With r2SCAN, we obtain for the (001) surface of VO2(B) [C2/m] (18.5 Å film) a density of states within about 0.2 eV of the Fermi level of 0.327 states/eV per atom, a spin polarisation near the Fermi level of 100 % and a largest spin moment on one atom of 1.015 μB.
Calculations on ordered Hf₀.₅Ti₀.₅N [#123] with BLYP yield a density of states within about 0.2 eV of the Fermi level of 0.415 states/eV per atom and a mean Fermi velocity of 7.186 10⁵ m/s.
Calculations on Cu2Sb-type manganese aluminum germanide with PBEsol yield a density of states within about 0.2 eV of the Fermi level of 0.562 states/eV per atom, a spin polarisation near the Fermi level of -49.78 % and a largest spin moment on one atom of 1.734 μB. In experiments on it, the ordered moment is 1.7 μB (Cu2Sb type, for Mn, M(I) site).
With PBEsol, we obtain for MnFePdNi [#25] a density of states within about 0.2 eV of the Fermi level of 0.887 states/eV per atom, a mean Fermi velocity of 3.053 10⁵ m/s, a spin polarisation near the Fermi level of -41.98 % and a largest spin moment on one atom of 3.249 μB.
Calculations on the (010) surface of ordered Hf₀.₂₅Ti₀.₇₅N [#12] (slab thickness = 4.6 Å) with PBEsol yield a density of states within about 0.2 eV of the Fermi level of 0.576 states/eV per atom.
Calculations on the (112̄0) surface of LaNi₂Si [#166] (slab thickness = 6.0 Å) with PBEsol yield a density of states within about 0.2 eV of the Fermi level of 1.019 states/eV per atom.
Calculations on a sheet of Mo3ReS5Te3 [Cm] (1 layer) with rev-vdW-DF2 yield a density of states within about 0.2 eV of the Fermi level of 0.446 states/eV per atom.
Calculations on a sheet of HfSnSe3Te [Cm] (1 layer) with LDA yield a density of states within about 0.2 eV of the Fermi level of 0.199 states/eV per atom.
Calculations on the (100) surface of CCOC [#139] (slab thickness = 7.7 Å) with PBEsol yield a density of states within about 0.2 eV of the Fermi level of 0.313 states/eV per atom.
With PBE, we obtain for the (010) surface of CsYAg₈ [#12] (slab thickness = 7.1 Å) a density of states within about 0.2 eV of the Fermi level of 0.432 states/eV per atom.
With PW91, we obtain for the (010) surface of copper dialuminide [#65] (slab thickness = 5.8 Å) a density of states within about 0.2 eV of the Fermi level of 0.359 states/eV per atom.
Calculations on Ag3CuSn2 [Immm] with PBEsol yield a density of states within about 0.2 eV of the Fermi level of 0.339 states/eV per atom.
Calculations on TiGeSi [#22] with PBE yield a density of states within about 0.2 eV of the Fermi level of 0.373 states/eV per atom.
Calculations on the (100) surface of Ag₂NiSn [#129] (slab thickness = 8.4 Å) with PBE (remark: doubtful) yield a density of states within about 0.2 eV of the Fermi level of 0.395 states/eV per atom.
Calculations on a sheet of α-AgF2 [Pbca] (4 layers) with rev-vdW-DF2 yield a density of states within about 0.2 eV of the Fermi level of 0.597 states/eV per atom.
Calculations on the (100) surface of Co₂NiSi₆ [#139] (slab thickness = 3.8 Å) with LDA (remark: doubtful: the cell's symmetry or starting geometry may have kept it from a lower structure) yield a density of states within about 0.2 eV of the Fermi level of 0.482 states/eV per atom.